{"formula": "thortveitite-type Mg2As2O7", "sg": "C2/m", "case": "Si substituting for As, 1 in 6", "xc": "DFT (PBE)", "unit-cell edge length a [Å]": 6.632, "length of lattice vector b [Å]": 8.574, "length of lattice vector c [Å]": 4.833, "⟨dNN⟩ (dopant site, 4-fold coordination) [Å]": 1.636, "volume change per atom [%]": -1.069}
{"formula": "Bi4Se3S2Te", "sg": "Cm", "xc": "revTPSS", "remark": "doubtful: the gap is so narrow that the bands may be inverted", "me* [m₀]": 0.17}